Q: What does r²SCAN give for Ge on Si's site in Si2N2O (Cmc21) (charge 0, atom: O with 1 Si at 1.62 Å and 1 Ge at 1.75 Å, 1.8 Å from the defect)?
A: The QTAIM atomic charge of O in the ground state is -1.48 e and the Δq_Bader(O) relative to the pristine bulk is 0.17 e.

Q: What does r²SCAN give for Au incorporated on the Hf sublattice in monoclinic hafnium(IV) oxide (P2_1/c, no. 14) (charge -1, atom: O with 3 Hf at 2.04 to 2.16 Å, 3.0 Å from the defect)?
A: The QTAIM atomic charge of O in the ground state is -1.30 e and the Δq_Bader(O) relative to the pristine bulk is 0.05 e.

Q: What does r2SCAN on r2SCAN+rVV10 geometries give for a surface O atom (bonded to H and Si, and to In of the adsorbate; level with the adsorbate-free surface's top heavy atom) beside the adsorbed product of the step O-InMe2* + O3 → O-InMe(OOOMe)* (earlier: InMe3 binds at O-H and loses Me as CH4) on SiO2(101) (α-cristobalite, single SiOH: 4.9 nm⁻²) (adsorbed at a surface density of 0.61 × 10¹⁴ per cm²) (remark: the product may have lower forms)?
A: The atoms-in-molecules (AIM) charge on O in the ground state is -1.45 e and the Bader charge of O with the core hole (hole charge included) is -1.02 e.

Task: estimate the r2SCAN on r2SCAN+rVV10 geometries result for a surface O atom (bonded to H and 2 Al, and to Ru of the adsorbate; donating 2 H bonds to O; level with the adsorbate-free surface's top heavy atom; one of 2 alike) beside the adsorbed product of the step O-H* + RuCp2 → O-Ru(C5H5)* + CpH on surface-hydroxylated (0001) α-Al2O3 (areal density of bridging OH = 15.3 nm⁻²) (adsorbed at a surface density of 0.73 × 10¹⁴ per cm²) (remark: the product may have lower forms).
Answer: atoms-in-molecules (AIM) charge on O in the ground state -1.45 e and Bader charge of O with the core hole (hole charge included) -0.93 e

Task: estimate the r2SCAN on r2SCAN+rVV10 geometries result for an O atom (bonded to C, and to Zn of the surface) of intact adsorbed HCOOH on bare a-InGaZnO4 (adsorbed at a surface density of 0.86 × 10¹⁴ per cm²) (remark: one small patch, and a learned potential made the glass; at best metastable, as a reacted form is lower).
Answer: atoms-in-molecules (AIM) charge on O in the ground state -1.22 e

Q: What does r2SCAN on r2SCAN+rVV10 geometries give for a surface O atom (bonded to O and 3 Zr; 2.4 Å below the adsorbate-free surface's top heavy atom) beside reacted XeF2 (split into Xe (on Zr) and 2 × F (on Zr)) on ZrO2(-111) (monoclinic, clean surface) (adsorbed at a surface density of 0.75 × 10¹⁴ per cm²) (remark: other products may be lower)?
A: The atoms-in-molecules (AIM) charge on O in the ground state is -0.76 e and the Bader charge of O with the core hole (hole charge included) is -0.45 e.

Task: estimate the r²SCAN result for a complex of C incorporated on the O sublattice and a native Ga interstitial in β-gallium sesquioxide (C2/m, no. 12) (q = +1, sites: Ga (4 O at 1.84–1.87 Å) and O (3 Ga at 1.84–1.94 Å)).
Answer: Bader charge on a single O atom at 5.1 Å from the defect centre -1.29 e

Q: What does r2SCAN on r2SCAN+rVV10 geometries give for an O atom (bonded to C, and to Ru of the surface) of intact adsorbed CO2 on O(2×2)/Ru(0001) surface with hcp-site O at 1/4 ML coverage (adsorbed at a surface density of 0.99 × 10¹⁴ per cm²)?
A: The atoms-in-molecules (AIM) charge on O in the ground state is -1.15 e, the Bader charge of O with the core hole (hole charge included) is -0.71 e and the adsorbate's uptake of Bader electrons in response to core ionisation (overstates the charge transfer) is 0.48.

Q: What does r2SCAN on r2SCAN+rVV10 geometries give for an O atom (in C2H3O2; bonded to C, and to Mg of the surface; accepting an H bond from O; one of 2 alike) of reacted acetic acid (split into C2H3O2 (on Mg) and H (on O)) on bare MgO(100) (coverage 0.71 per nm²) (remark: other products may be lower)?
A: The atoms-in-molecules (AIM) charge on O in the ground state is -1.31 e, the Bader charge of O with the core hole (hole charge included) is -0.74 e, the adsorbate's uptake of Bader electrons in response to core ionisation (overstates the charge transfer) is 0.11 and the CLS_max − CLS_min for O 1s over like atoms (initial state) is 0.08 eV.

Task: estimate the r²SCAN result for S on O's site next to a vacancy of O in wurtzite ZnO (P63mc) (charge +2, atom: O with 4 Zn at 1.90 to 2.07 Å, 3.2 Å from the defect).
Answer: QTAIM atomic charge of O in the ground state -1.27 e and Δq_Bader(O) relative to the pristine bulk 0.00 e

Q: What does r²SCAN give for an O monovacancy in bixbyite diindium trioxide (Ia-3, no. 206) (charge +2, atom: O with 4 In at 2.13 to 2.33 Å, 2.6 Å from the defect)?
A: The QTAIM atomic charge of O in the ground state is -1.26 e and the Δq_Bader(O) relative to the pristine bulk is 0.03 e.

Q: What does r²SCAN give for a complex of N incorporated on the O sublattice and an O monovacancy in ordered Hf0.5Zr0.5O2 (Pc, no. 7) (polar orthorhombic phase, alternating Hf and Zr (001) layers, charge state +3, one O site coordinated by 2 Hf (2.04–2.14 Å) and 1 Zr (2.17 Å), the other by 2 Zr (2.03–2.16 Å) and 1 Hf (2.13 Å))?
A: The Bader charge on a single O atom at 3.1 Å from the defect centre is -1.35 e, the Bader charge on a single O atom at 3.2 Å from the defect centre is -1.35 e, the avg. Bader charge (2 O sites, 3.3 Å from defect center) is -1.34 e, the Bader charge on a single O atom at 3.6 Å from the defect centre is -1.33 e, the Bader charge on a single Zr atom at 3.6 Å from the defect centre is 2.64 e and the Bader charge on a single Zr atom at 3.8 Å from the defect centre is 2.64 e.